Simulation summary

PBE+D3(BJ) gives ReMoS3Se [Pm] a DOS within ~0.4 eV of E_F of 0.412 states/eV per atom. PBEsol gives bcc iron a DOS within ~0.4 eV of E_F of 0.941 states/eV per atom, a spin polarisation of the electronic states near the Fermi level of 34.76 %, a G_VRH of 102.5 GPa, a VRH Young's modulus of 266.4 GPa, an elastic stiffness c11 of 321.7 GPa and a highest spin magnetic moment among all atomic sites of 2.092 μB. In experiments on it, the shear modulus is 82 GPa (α, 293 K), the Young's modulus is 206 GPa (commercially pure), the C11 is 242 GPa (α, single crystal, 293 K, ultrasonic) and the ordered moment is 2.22 μB (bcc, for Fe, polarised neutron diffraction). PBEsol predicts that a Nb-on-vanadium substitution (Nb_{V}) in WVN2 [Pmm2] (1 in 8) has a DOS within ~0.4 eV of E_F of 0.438 states/eV per atom. PBEsol predicts that a C-on-N substitution (C_{N}) (next to 6 Nb) in VNb3N4 [P-6m2] (6.25% C) has a DOS within ~0.4 eV of E_F of 0.316 states/eV per atom.